Computed values

At the r²SCAN+D4 level, Ba2CuAgO3 (space group Cm) (remark: doubtful: it includes the strain energy of another functional's geometry) shows an E_mix (ref. Ba2Cu2O3 and Ba2Ag2O3, both C2/m) of 6.761 meV per atom.